* cubic Al (Fm-3m, no. 225), Ti-S pair (Ti on Al's site and S off-centre on a vacant Al site), separated by 4.29 Å, their lattice sites by 3.99 Å, no host atom adjacent to both, 3 Al around S, 108-site supercell: r2SCAN shortest S-Al distance 2.37 Å, displacement of S off the lattice site 0.68 Å
* B/Lu co-substituted wurtzite AlN with cation-site fractions of 8.33% B and 8.33% Lu, no applied stress, one SQS realization with cell contents Al<sub>40</sub>B<sub>4</sub>Lu<sub>4</sub>N<sub>48</sub>, uniformly poled (one domain): LDA (remark: the same calculation in r2SCAN+rVV10 missed its lab check) piezoelectric constant d33 7.7 pm/V, piezoelectric constant d31 -3.2 pm/V, piezoelectric constant d15 -3.4 pm/V, piezoelectric constant d33,f of a clamped film (along c) 5.26 pm/V
* In-Ga-Zn oxide (amorphous, 2:1:2 metal atomic ratio), Ga atom (bonded to 5 O; to 4 O without the defect; 2.48 Å from the defect) at interstitial H (charge -1; as a hydroxyl; nearest metals Ga at 2.5 Å, Ga at 2.6 Å, Zn at 2.7 Å, Zn at 2.7 Å and Zn at 3.0 Å): LAK on r2SCAN geometries (remark: such values missed their lab check; a learned potential made the glass; it may ionize in a larger cell; metals trap two of the electrons, and in HSE06 such forms are almost never as stable as charge +1; includes a lasting rearrangement of the glass) quadrupole coupling C_Q of ⁷¹Ga 16.5 MHz
* cubic Ta (Im-3m, no. 229), under [100] uniaxial tensile stress: RPBE true tensile stress (at 1% tensile strain) 1.25 GPa, true tensile stress (at 2.5% tensile strain) 3.16 GPa, true tensile stress (at 5% tensile strain) 6.09 GPa, true tensile stress (at 7.5% tensile strain) 8.23 GPa, true tensile stress (at 10% tensile strain) 10.1 GPa, true tensile stress (at 12.5% tensile strain) 11.5 GPa
* free-standing HfO<sub>2</sub> slab (parent phase: polar orthorhombic Pca21, orientation: (010), cation layers: 12), without surface passivation, polar axis along [001]: one-shot HSE06 on r2SCAN+rVV10 orbitals and geometries (remark: this method missed its lab check; the k-mesh can miss a band edge) ionisation energy (from the bulk band edge, mean of both faces) 8.50 eV
* amorphous InGaZnO4 of low density (4.75 g/cm³), Zn atom (bonded to 4 O at 1.92 to 2.10 Å), defect-free, quenched sample 3: r2SCAN with semicore states (remark: such values missed their lab check; a learned potential made the glass) quadrupole coupling C_Q of ⁶⁷Zn 21.8 MHz
* Li/Ga co-substituted wurtzite ZnO with cation-site fractions of 4.17% Li and 4.17% Ga, fully relaxed, single Zn<sub>44</sub>Li<sub>2</sub>Ga<sub>2</sub>O<sub>48</sub> SQS: HSE06 (remark: not checked against measurements) static permittivity perpendicular to c (at fixed strain) 8.14, static permittivity along c (at fixed strain) 9.10
* a free-standing (111) film of 6 cation layers cut from monoclinic (P21/c) ZrO2, bare: r2SCAN+rVV10 (remark: not checked against measurements) spacing between cation layers 1 and 2 (counted from the surface, mean of both faces) 2.833 Å, spacing between cation layers 2 and 3 (counted from the surface, mean of both faces) 2.845 Å, spacing between cation layers 3 and 4 (counted from the surface, mean of both faces) 2.844 Å
* gas-phase dissociative ionization e⁻ + WF5(OSiMe3) → WF4(OSiMe3) + F⁺ + 2 e⁻: ωB97M-V//ωB97X-D3(BJ) (remark: not checked against measurements) thermochemical threshold energy at 0 K 22.31 eV
* HfS<sub>2</sub> bilayer with antiparallel layers shifting laterally from AbC AcB to AbC BaC stacking order, biaxial strain ε = +4%, site order: bottom to top, uppercase = anion: optB86b-vdW (remark: the same calculation in r2SCAN+rVV10 missed its lab check; sensitive to the choice of valence shells) width of a shear domain wall (Frenkel-Kontorova model) 4.54 nm
* Al substituting for Hf at the 180° domain wall on (010) in ferroelectric orthorhombic (Pca2_1) Hf<sub>0.5</sub>Zr<sub>0.5</sub>O<sub>2</sub>, X<sub>2</sub>^- mode changes sign across the DW, polar layers unshifted (locally Pbca), [001] layered cation ordering, q = -1, site (0, 0, 0) in the nonpolar reference cell, 1 defect/53 Å² of DW, DW motion by O shifts across the cation plane: LDA on r2SCAN+rVV10 geometries (remark: not checked against measurements) barrier for the same area of wall without the defect 0.766 eV
* gas-phase reaction LuEt3 → LuEt2 + Et: CCSD(T)//PBE0-D3(BJ) (remark: not checked against measurements) bond dissociation enthalpy at 298 K 273.4 kJ/mol
* tetragonal CuAl<sub>2</sub> (I4/mcm, no. 140), Hf diffusion by exchange with a vacancy, substitutional on the Al site, paired with an Al vacancy, chemical potentials limited by the elemental phases or spontaneous vacancy formation, competing compounds neglected: optB86b-vdW on r2SCAN geometries (remark: the same calculation in r2SCAN missed its lab check; diffusion in real samples may be far faster) activation energy of diffusion with equilibrium vacancies (Cu-rich) 1.73 eV, activation energy of diffusion with equilibrium vacancies (Al-rich) 1.97 eV
* gas-phase reaction [Y(NCO)3]2 → 2 Y(NCO)3: r2SCAN-D4//PBE0-D3(BJ) (remark: not checked against measurements; the dimer is a loose pair) dissociation enthalpy at 298 K 224.1 kJ/mol
* bare W(110), reaction C6H13S* → C6H13* + S* at a full inhibitor layer of hexanethiol (bound by HexSH → C6H13S* + ½ H2; 6.1 per nm²), 1.48 nm² cell: transition-state theory on r2SCAN+rVV10 (remark: this method missed its lab check on layers' densities and losses; the products may lie far above their lowest places; the reference surface relaxed to a lower form) log10 of the reverse rate constant in s⁻¹ (250 °C) 7.3
* second transition state in the aqueous cleavage of the Si-O bond of Si(OH)2F-OSiH3 (a cluster model of SiO2) by water (helped by ethylenediamine), 3 further explicit waters, etchant at 1 mol/L, associative path; at this point: Si-O breaks: ωB97M-V/SMD//B3LYP-D4 Si-O Wiberg bond order (bond to the leaving group) 0.21, intrinsic atomic orbital charge on the central Si 1.93 e, intrinsic atomic orbital charge on the leaving O -1.04 e
* gas-phase reaction GeH3Me → GeH3 + Me: PBE0-D3(BJ) Ge-C distance to the leaving ligand in the reactant 1.946 Å, total Wiberg-Mayer bond order to the leaving ligand 0.96, relaxed force constant of the bond that breaks 263 N/m, Bader charge on the leaving ligand in the reactant -0.35 e, electronic dissociation energy to unrelaxed fragments 372 kJ/mol
* diamond cubic Si, nearest-neighbor C<sub>Si</sub>–V<sub>Si</sub> pair, charge -1, Cs symmetry, local vibrational mode: the highest of 2: HSE06 at r2SCAN's lattice harmonic wavenumber (64-site cell, one k-point) 793 cm-1
* gas-phase reaction Al(iBu)3 → Al(iBu)2 + iBu: a collision-limit estimate on CCSD(T)//PBE0-D3(BJ) (remark: not checked against measurements) log10 of an upper bound on the high-pressure rate constant in s⁻¹ (200 °C) -15.2, log10 of an upper bound on the high-pressure rate constant in s⁻¹ (300 °C) -8.7, log10 of an upper bound on the high-pressure rate constant in s⁻¹ (400 °C) -4.2
* wurtzite GaN (P63mc), interstitial Mo, net spin 0 μB at charge +4 and 1 μB at charge +3, in a metastable form at charge +3: HISS (remark: a lower electronic state was found; an unsure charge correction; such values missed their lab check) relaxation energy (charge +4, from the geometry of charge +3) 1.31 eV, Huang Rhys factor (charge +4, from the geometry of charge +3) 43, effective phonon energy (charge +4, along the +4/+3 configuration coordinate) 28 meV, relaxation energy (charge +3, from the geometry of charge +4) 1.16 eV, Huang Rhys factor (charge +3, from the geometry of charge +4) 44, effective phonon energy (charge +3, along the +4/+3 configuration coordinate) 24 meV
* EtSH adsorbed on bare β-Si3N4(0001), coverage 0.67 per nm², reacted: split into C2H5S (on N and Si) and H (on Si), 1 S-H bond opened: HSE06-D3//r2SCAN+rVV10 (remark: not checked against measurements; the surface is metastable, as it has a lower form; other products may be lower) reactive adsorption energy from the gas (negative if exothermic) -3.54 eV
* amorphous ternary oxide containing gallium and zinc in a mole ratio of 1 to 2, Zn atom (bonded to 4 O; 2.57 Å from the defect) at interstitial H (charge -1; as H on metal; nearest metals Zn at 1.6 Å, Zn at 1.6 Å, Zn at 2.6 Å, Zn at 2.8 Å and Zn at 3.5 Å): LAK on r2SCAN geometries (remark: such values missed their lab check; a learned potential made the glass; usually not the lowest form at this charge; includes a lasting rearrangement of the glass) quadrupole coupling C_Q of ⁶⁷Zn 23.4 MHz
* adlayer of MeCp on Si-terminated HfSi(210) (axes b < c < a), in-plane cell area 1.07 nm²: RPBE//rev-vdW-DF2 (remark: not checked against measurements) mean formation energy per adsorbate (0.9 per nm², against CH4(g) and H2(g)) 6.64 eV, mean formation energy per adsorbate (1.9 per nm², against CH4(g) and H2(g)) 6.78 eV, mean formation energy per adsorbate (2.8 per nm², against CH4(g) and H2(g)) 7.24 eV, mean formation energy per adsorbate (3.7 per nm², against CH4(g) and H2(g)) 7.58 eV
* CH<sub>3</sub>CHC(O)CHC(a) → CH<sub>2</sub>CHC(O)CHC(a) + H(a) on the Ru(0001) facet: RPBE//rev-vdW-DF2 (remark: not checked against measurements) reaction energy (each species adsorbed separately) -0.25 eV